{"compound": "W", "space_group": "Im-3m", "system": "step along [0-11] (that of faces tilted towards (100)) on the (211) surface, unreconstructed, one layer high, from the vicinal (833) surface with terraces 10.0 Å wide", "method": "r²SCAN+rVV10 on rescaled PBEsol geometries", "remark": "this method missed its lab check; depends on the convention for the terraces' area, here their perpendicular projection", "formation energy per step-edge period [meV]": 717, "step formation energy β per unit length [meV/Å]": 160.0}
{"compound": "platinum", "space_group": "Fm-3m, #225", "system": "step edge parallel to [010] between (100) terraces, no reconstruction, monolayer-high, from the (501) vicinal surface with 9.8 Å wide terraces", "method": "PBEsol", "remark": "the same calculation in r2SCAN+rVV10 missed its lab check", "formation energy per step-edge period [meV]": 243, "step formation energy β per unit length [meV/Å]": 62.1}